First-principles data

CrZrN2 (P4/mmm) was studied in PBE, where its density ρ equals 6.521 g/cm^3, its mean distance to the closest neighbouring atom equals 2.204 angstrom, its a-axis lattice constant equals 3.145 angstrom, its c-axis length equals 4.409 angstrom and its average bond length from Zr to its 6 closest atoms equals 2.217 angstrom.